DFT results

Compound  Space group  Case  Functional  Mean distance to the nearest neighbour [Å]  Distance between the film's outermost nuclei [Å]  Shortest distance between two atoms [Å]
PbSn3O8  Cmmm  (010) surface, 10.3 Å film  GGA-PBEsol  2.047  9.483  1.994